{"formula": "TaNb3BiAsP2", "sg": "Pmm2, #25", "case": "superlattice period 1 + 1", "xc": "PBEsol", "mean distance from Bi to its 6 nearest neighbours [Å]": 2.804}